Computed values

- Ba₂O₆SnZr (space group P4/mmm, no. 123), -2.4% biaxial strain in the (110) plane: DFT-PBEsol lowest q = 0 optical phonon frequency ν_opt (minus sign if imaginary) 84.24 cm⁻¹, ε∞ (isotropic average) 4.669, static refractive index n(0) averaged over directions 2.161
- B₂CoMnPt₂ (space group Cm, no. 8), +3.6% biaxial strain in the (001) plane: DFT-PBEsol atomic volume 11 A^3/atom
- AlCu₃In₂O₆ (space group C2/m, no. 12), -1% uniaxial strain along [100]: optB88-vdW atomic volume 13 A^3/atom
- vanadium(IV) oxide (space group Pmc2₁, no. 26), +4.5% biaxial strain in the (001) plane, other dimensions held: revTPSS (remark: not the ground state) net magnetization 0.0 μB per atom
- InSi (space group I-4m2, no. 119): PET-OMAD-S (machine-learned potential) atomic volume 21 A^3/atom
- CeMg (space group Pm-3m, no. 221), +2.4% uniaxial strain along [001]: DFT-PBE average vF 0.957 10⁵ m/s, strain energy per atom 0.818 meV atom⁻¹, uniaxial stress (tension positive) 0.543 GPa
- tantalum monoarsenide (space group I4₁md, no. 109), -3% biaxial strain in the (110) plane: PET-OMat-S (machine-learned potential) atomic volume 17 A^3/atom
- Ag₇AuBiIn (space group Pm, no. 6): MACE-MPA-0 (machine-learned potential) (remark: without LO-TO splitting) ω_max(Γ) 144 cm⁻¹